Simulation summary

| Formula | Symmetry | Case | Functional | Remark | Result | measured |
|---|---|---|---|---|---|---|
| beta-BiKS₂(10-10) surface | - | 7.2 Å film | PBE+D3 | doubtful: it includes the strain energy of another functional's geometry | specific surface energy 0.8 J/m² | - |
| AlInCu₂O₄(10-10) surface | P-3m1, no. 164 | 10.6 Å film | MACE-MPA-0 (machine-learned potential) | - | specific surface energy 0.4 J/m² | - |
| rhombohedral Al4C3 | R-3m | neutral C vacancy (6-fold site), 49-atom cell | GGA-PBE | - | mean outward relaxation of the nearest neighbours around the defect 0.040 angstrom; displacement d_max of the most displaced host atom 0.084 angstrom | - |
| ZnMg₃O₄(100) surface | I4/mmm, no. 139 | 10.7 Å film | HSE06@PBE | - | electron affinity (EA) 2.2 eV | - |
| Al₂CS | R3m, no. 160 | chlorine incorporated on the sulfur sublattice, 1 in 7 | GGA-PBE | - | lattice constant a 3.450 angstrom; lattice parameter c 18.41 angstrom; doped-site bond distance d_avg, averaged over the 4 nearest neighbours 2.555 angstrom; volume change per atom 0.446 % | - |
| Mo₃W₂Ta₂ | C2/m, no. 12 | - | r²SCAN | - | V/N 16 Å³/atom | - |
| theta-Al₂O₃ | - | - | r2SCAN+rVV10 | - | calculated lowest direct band-gap energy E_dir 5.403 eV | Al2O3 (α, R-3c): band gap 8.8 eV (300 K) |
| BiIn(001) surface | P4/nmm, no. 129 | 4.9 Å film | GGA-PBEsol | - | calculated E_gap 0.0 eV | - |